DFT results

Crystal  Space group  Case  Functional  Remark  Result
cubic AuZnGe (110)  F-43m  10.7 Å film  r2SCAN+SOC  doubtful: it includes the strain energy of another functional's geometry  specific surface energy 0.82 J/m^2
YBiV2O8  I-4m2  (100) surface, 3.6 Å film  DFT (r2SCAN)  -  EA 3.74 eV
La8SiGe5  I-4  neutral H interstitial, 28-atom cell, from the pure elements  DFT (LDA)  doubtful: it includes the strain energy of another functional's geometry  formation energy -0.47 eV
cubic Ti6Ir7Al16  Fm-3m  -  optB88-vdW  doubtful: it includes the strain energy of another functional's geometry  heat of formation -0.76 eV/atom
K2NaIrH6  Fm-3m  (110) surface, 8.5 Å film  hybrid DFT (HSE06)  -  ionization potential 5.06 eV
Ta2WMn  -  (100) film, about 9 Å thick ({110} on the underlying cubic axes), with Fe for the outermost Mn  DFT-PBEsol  -  calculated band gap Eg 0.00 eV
monoclinic Pt5PdCu6 (001)  P2/m  19.5 Å film  DFT-PBEsol  -  WF 5.39 eV
monoclinic Hf3VS2Se6  Cm  -  rVV10  -  density of states N(E) averaged over approximately EF ± 0.4 eV 0.376 states/eV per atom; electron spin polarization in an energy window around EF 68.21 %; largest atomic spin magnetic moment 1.224 Bohr magnetons
tetragonal Ta3Ni2 (110)  I4/mmm  6.7 Å film  DFT (LDA)  -  density of states N(E) averaged over approximately EF ± 0.2 eV 1.338 states/eV per atom
monoclinic TaNb2MoCo8  Cm  neutral Co monovacancy (site 1 of 4), 36-atom cell, from the pure elements  DFT (r2SCAN)  -  formation energy 2.16 eV
Hf3Ti2W3C4  P3m1  neutral Hf vacancy (site 2 of 3), 48-atom cell, from the pure elements  DFT (r2SCAN)  -  formation energy 4.48 eV
PtRh2S4  I41/amd  -  DFT-PBEsol  -  density of states N(E) averaged over approximately EF ± 0.4 eV 0.514 states/eV per atom
PuOI  P4/nmm  sheet, 1 layer  rev-vdW-DF2  -  heat of formation -2.63 eV/atom
triclinic PdSi3P2  P1  As atom occupying a Si lattice site (site 6 of 6), 1 in 18  hybrid DFT (HSE06)  -  calculated width of the largest electronic gap close to EF 0.257 eV; calculated highest occupied to lowest unoccupied eigenvalue gap 0.000 eV
orthorhombic AgHg2InSe2S2  Fmm2  -  DFT (r2SCAN)  -  heat of formation -0.38 eV/atom
hexagonal BaLaZn4  P6/mmm  -  WC  doubtful: it includes the strain energy of another functional's geometry  heat of formation -0.19 eV/atom